We ran DFT (r2SCAN) on Nb7Mo in P4/mmm and found that its elastic stiffness constant C11 is 278 GPa, its elastic stiffness constant C12 is 141 GPa, its elastic stiffness constant C13 is 141 GPa, its elastic stiffness constant C33 is 269 GPa, its elastic stiffness constant C44 is 16.5 GPa and its elastic stiffness constant C66 is 18.1 GPa.
We ran r²SCAN+U+rVV10 on Rb2CoI4 in P2_1/m and found that its elastic stiffness constant C46 is -1.2 GPa.
We ran DFT (r2SCAN) on Y4HfRh5 in P4/mmm and found that its elastic stiffness constant C11 is 175 GPa, its elastic stiffness constant C12 is 98.9 GPa, its elastic stiffness constant C13 is 111 GPa, its elastic stiffness constant C33 is 161 GPa, its elastic stiffness constant C44 is 41.3 GPa and its elastic stiffness constant C66 is 40.0 GPa.
We ran DFT (r2SCAN) on CaSnS3 in R-3 and found that its elastic stiffness constant C11 is 107 GPa, its elastic stiffness constant C12 is 55.4 GPa, its elastic stiffness constant C13 is 40.6 GPa, its elastic stiffness constant C33 is 88.1 GPa, its elastic stiffness constant C44 is 27.3 GPa and its elastic stiffness constant C14 is -1.0 GPa.
When BaAu2BiSb in P2_1/m is calculated with r²SCAN+rVV10, the elastic stiffness constant C44 is 28.9 GPa, the elastic stiffness constant C55 is 28.0 GPa, the elastic stiffness constant C66 is 28.2 GPa, the elastic stiffness constant C15 is 1.1 GPa, the elastic stiffness constant C25 is -3.6 GPa and the elastic stiffness constant C35 is 4.1 GPa.
When Er3Ag3Ga8 in Immm is calculated with DFT (r2SCAN), the elastic stiffness constant C44 is 62.0 GPa, the elastic stiffness constant C55 is 47.4 GPa and the elastic stiffness constant C66 is 69.5 GPa.
We ran DFT (r2SCAN) on Ca2FePt3Ge4 in P-4m2 and found that its elastic stiffness constant C11 is 148 GPa, its elastic stiffness constant C12 is 74.3 GPa, its elastic stiffness constant C13 is 102 GPa, its elastic stiffness constant C33 is 157 GPa, its elastic stiffness constant C44 is 39.1 GPa and its elastic stiffness constant C66 is 23.3 GPa.
We ran r²SCAN+rVV10 on RbSbSe2 in P-1 and found that its elastic stiffness constant C11 is 31.5 GPa, its elastic stiffness constant C12 is 11.6 GPa, its elastic stiffness constant C13 is 9.6 GPa, its elastic stiffness constant C22 is 34.3 GPa, its elastic stiffness constant C23 is 6.9 GPa and its elastic stiffness constant C33 is 53.9 GPa.
When RuZn2Ga in P2_1/m is calculated with DFT (r2SCAN), the elastic stiffness constant C44 is 62.6 GPa, the elastic stiffness constant C55 is 44.1 GPa, the elastic stiffness constant C66 is 74.1 GPa, the elastic stiffness constant C15 is 46.1 GPa, the elastic stiffness constant C25 is -15.7 GPa and the elastic stiffness constant C35 is -11.1 GPa.
When MnAl2Se3S in P1 is calculated with DFT (r2SCAN), the elastic stiffness constant C11 is 58.2 GPa, the elastic stiffness constant C12 is 27.1 GPa, the elastic stiffness constant C13 is 34.7 GPa, the elastic stiffness constant C22 is 57.7 GPa, the elastic stiffness constant C23 is 34.4 GPa and the elastic stiffness constant C33 is 60.4 GPa.
When LaY2Ni4Zn2 in C2/m is calculated with DFT (r2SCAN), the elastic stiffness constant C44 is 46.6 GPa, the elastic stiffness constant C55 is 28.1 GPa, the elastic stiffness constant C66 is 26.3 GPa, the elastic stiffness constant C15 is -10.6 GPa, the elastic stiffness constant C25 is 1.6 GPa and the elastic stiffness constant C35 is 6.7 GPa.
When Y2SeS2 in Immm is calculated with r²SCAN+rVV10, the elastic stiffness constant C11 is 116 GPa, the elastic stiffness constant C12 is 29.5 GPa, the elastic stiffness constant C13 is 28.8 GPa, the elastic stiffness constant C22 is 153 GPa, the elastic stiffness constant C23 is 38.1 GPa and the elastic stiffness constant C33 is 69.0 GPa.
We ran r²SCAN+rVV10 on Sc3Sb2Te in Immm and found that its elastic stiffness constant C11 is 126 GPa, its elastic stiffness constant C12 is 22.8 GPa, its elastic stiffness constant C13 is 64.2 GPa, its elastic stiffness constant C22 is 173 GPa, its elastic stiffness constant C23 is 22.6 GPa and its elastic stiffness constant C33 is 125 GPa.
We ran r²SCAN+U on MgMo2O2(PO4)2 in P-1 and found that its elastic stiffness constant C24 is 0.4 GPa, its elastic stiffness constant C25 is 23.4 GPa, its elastic stiffness constant C26 is 22.6 GPa, its elastic stiffness constant C34 is 21.6 GPa, its elastic stiffness constant C35 is -21.3 GPa and its elastic stiffness constant C36 is 7.8 GPa.
When ZrS2 in P6_3mc is calculated with r²SCAN+rVV10, the elastic stiffness constant C11 is 141 GPa, the elastic stiffness constant C12 is 29.1 GPa, the elastic stiffness constant C13 is 9.4 GPa, the elastic stiffness constant C33 is 34.1 GPa and the elastic stiffness constant C44 is 6.5 GPa.
When TcC3O3Cl in I-43m is calculated with r²SCAN+rVV10, the elastic stiffness constant C11 is 21.2 GPa, the elastic stiffness constant C12 is 11.3 GPa and the elastic stiffness constant C44 is 11.3 GPa.
When UGeO4 in I4_1/a is calculated with r²SCAN+U, the elastic stiffness constant C11 is 305 GPa, the elastic stiffness constant C12 is 171 GPa, the elastic stiffness constant C13 is 129 GPa, the elastic stiffness constant C33 is 256 GPa, the elastic stiffness constant C44 is 68.9 GPa and the elastic stiffness constant C66 is 92.1 GPa.
We ran DFT (r2SCAN) on TiSn9O20 in C2/m and found that its elastic stiffness constant C11 is 409 GPa, its elastic stiffness constant C12 is 123 GPa, its elastic stiffness constant C13 is 180 GPa, its elastic stiffness constant C22 is 427 GPa, its elastic stiffness constant C23 is 41.6 GPa and its elastic stiffness constant C33 is 399 GPa.
We ran DFT (r2SCAN) on V2Ni9Ag in P4/mmm and found that its elastic stiffness constant C11 is 304 GPa, its elastic stiffness constant C12 is 179 GPa, its elastic stiffness constant C13 is 170 GPa, its elastic stiffness constant C33 is 304 GPa, its elastic stiffness constant C44 is 124 GPa and its elastic stiffness constant C66 is 143 GPa.
We ran r²SCAN+rVV10 on CuTa2F12 in P-1 and found that its elastic stiffness constant C24 is 4.5 GPa, its elastic stiffness constant C25 is 1.0 GPa, its elastic stiffness constant C26 is 7.2 GPa, its elastic stiffness constant C34 is 0.3 GPa, its elastic stiffness constant C35 is 1.0 GPa and its elastic stiffness constant C36 is -1.6 GPa.
We ran DFT (r2SCAN) on La3Rh2Ge4 in C2/m and found that its elastic stiffness constant C44 is 36.8 GPa, its elastic stiffness constant C55 is 41.1 GPa, its elastic stiffness constant C66 is 62.5 GPa, its elastic stiffness constant C15 is 8.6 GPa, its elastic stiffness constant C25 is -2.2 GPa and its elastic stiffness constant C35 is -13.2 GPa.
We ran DFT (r2SCAN) on Y2Ni4Ge3Si in P-4m2 and found that its elastic stiffness constant C11 is 232 GPa, its elastic stiffness constant C12 is 64.5 GPa, its elastic stiffness constant C13 is 112 GPa, its elastic stiffness constant C33 is 208 GPa, its elastic stiffness constant C44 is 73.5 GPa and its elastic stiffness constant C66 is 43.0 GPa.
We ran r²SCAN+rVV10 on C9H11ClN2O in P-1 and found that its elastic stiffness constant C44 is 8.7 GPa, its elastic stiffness constant C55 is 2.2 GPa, its elastic stiffness constant C66 is 2.7 GPa, its elastic stiffness constant C14 is -0.3 GPa, its elastic stiffness constant C15 is 1.0 GPa and its elastic stiffness constant C16 is 0.2 GPa.
We ran DFT (r2SCAN) on SrGa2O4 in I-42d and found that its elastic stiffness constant C11 is 177 GPa, its elastic stiffness constant C12 is 82.5 GPa, its elastic stiffness constant C13 is 74.6 GPa, its elastic stiffness constant C33 is 130 GPa, its elastic stiffness constant C44 is 37.2 GPa and its elastic stiffness constant C66 is 45.9 GPa.